Calculations on TaNiAs (space group P63/mmc) with MS-PBEl yield a calculated band gap of 0.0 eV.
Calculations on Sr3Sn2O7 (space group Cmmm) (on the lattice of Ba3Sn2O7) with HSE06 yield a calculated band gap of 3.3 eV.
With HSE06, we obtain for BaCoPtP2 (space group I-4m2) (on the lattice of BaCoNiP2) a calculated band gap of 0.0 eV.
With HSE06, we obtain for Zr3Pt3GeSi2 (space group Imm2) a calculated band gap of 1.7 eV.
Calculations on Mg2C (space group Fm-3m) (+0.75% biaxial strain in the (110) plane) with B3LYP yield a calculated band gap of 2.1 eV.
Calculations on Ti3Pt3Sn2Si (space group P3m1) with PBEsol yield a calculated band gap of 0.8 eV.
Calculations on SrAgSb (space group P-6m2) with r2SCAN yield a calculated band gap of 0.0 eV.
Calculations on TiSi2C3 (space group P3m1) (-3% uniaxial strain along [0001]) with evGW0@r²SCAN yield a calculated band gap of 1.8 eV.
Calculations on Cs2PbBr4 (space group C2/m) (+1% biaxial strain in the (010) plane) with HSE06 yield a calculated band gap of 3.8 eV.
Calculations on alpha-PbO2-type germanium(IV) oxide (space group Pbcn) with HSE06 yield a calculated band gap of 4.1 eV. In experiments on GeO2 (rutile, P42/mnm), the band gap is 4.68 eV.
Calculations on HfPtSi (space group F-43m) (-2% uniaxial strain along [001]) with PBE0 yield a calculated band gap of 2.4 eV.
Calculations on Lu2ZrInO (space group P4/mmm) (on the lattice of Y2ZrInO) with HSEsol+SOC yield a calculated band gap of 0.0 eV.
With PBEsol, we obtain for FeCu2Al4 (space group I4/mmm) a calculated band gap of 0.0 eV.
With HSE06, we obtain for MgZnTe2 (space group P-4m2) a calculated band gap of 2.5 eV.
Calculations on K3LuBrCl5 (space group P1) (on the lattice of Rb3LuBrCl5) with HLE17 yield a calculated band gap of 6.2 eV.
Calculations on rock salt strontium monoxide (space group Fm-3m) (+0.5% uniaxial strain along [110]) with HSE06 yield a calculated band gap of 4.8 eV. Experimentally, unstrained SrO (Fm-3m) has a band gap of 5.7 eV.